We ran r2SCAN+rVV10 on Zn2SnSiN4 (Pc) and found that its ρ_calc is 5.92 g/cm³, its energy relative to competing phases is 11 meV per atom and its cohesive energy E_c is 4.43 eV atom⁻¹. We ran r2SCAN on HfGe (Pnma) and found that its ρ_calc is 11.49 g/cm³, its energy relative to competing phases is 2 meV per atom, its cohesive energy E_c is 5.81 eV atom⁻¹ and its D(E_F) is 0.17 per eV per atom. When Ti8V24BC7 (Pm) (spin-paired calculation) is calculated with r2SCAN, the ρ_calc is 5.83 g/cm³, the cohesive energy E_c is 5.54 eV atom⁻¹ and the D(E_F) is 0.743 per eV per atom. We ran r2SCAN on Ce4Sb3 (I-43d) and found that its ρ_calc is 6.88 g/cm³, its energy relative to competing phases is -19 meV per atom, its cohesive energy E_c is 4.61 eV atom⁻¹ and its D(E_F) is 0.47 per eV per atom. We ran r2SCAN on SrGa12O19 (P63/mmc) and found that its ρ_calc is 6.15 g/cm³, its energy relative to competing phases is -3 meV per atom and its cohesive energy E_c is 4.98 eV atom⁻¹. We ran r2SCAN on L12 Cu3Al (Pm-3m) and found that its ρ_calc is 7.50 g/cm³, its energy relative to competing phases is 12 meV per atom, its cohesive energy E_c is 4.01 eV atom⁻¹ and its D(E_F) is 0.28 per eV per atom. When clinopyroxene ZnSiO3 (C2/c) is calculated with r2SCAN, the ρ_calc is 4.24 g/cm³, the energy relative to competing phases is 27 meV per atom and the cohesive energy E_c is 5.37 eV atom⁻¹. As measured, ZnSiO3 (ilmenite, R-3) has a density of 5.253 g/cm³ (X-ray density, powder X-ray diffraction). We ran PBEsol on Ti2GaO (P6_3/mmc) and found that its ρ_calc is 6.02 g/cm³, its energy relative to competing phases is 90 meV per atom and its D(E_F) is 0.70 per eV per atom. We ran r2SCAN+rVV10 on Ga2AlAsTe2Se (Cm) and found that its ρ_calc is 5.02 g/cm³ and its cohesive energy E_c is 3.47 eV atom⁻¹. We ran r2SCAN+U on Sr3Ga2O6 (R-3m) and found that its ρ_calc is 4.64 g/cm³ and its energy relative to competing phases is 53 meV per atom. We ran r2SCAN+rVV10 on CaTa2O6 (P-31m) and found that its ρ_calc is 7.01 g/cm³, its energy relative to competing phases is 56 meV per atom and its cohesive energy E_c is 7.28 eV atom⁻¹. When HoCoNi (Imma) is calculated with r2SCAN, the ρ_calc is 10.48 g/cm³, the energy relative to competing phases is 32 meV per atom and the D(E_F) is 0.68 per eV per atom.